| Crystal | Case | Method | Remark | Harmonic wavenumber [cm-1] |
|---|---|---|---|---|
| α-cristobalite SiO2(101) with 4.9 single silanols per nm² | band of the Ga-O stretch of OH bonded to Ga (one mode per cell) at the reacting site after the step Ga-O-H* + HfCl4 → Ga-O-HfCl3* + HCl (earlier: GaMe3 binds at O-H and loses Me as CH4, then H2O replaces the grafted group's Me with OH, releasing CH4 (twice)), 1.6 nm² cell | rev-vdW-DF2 | such values missed their lab check in r2SCAN+rVV10; the product may have lower forms; less sure, as it couples to atoms that were held | 643 |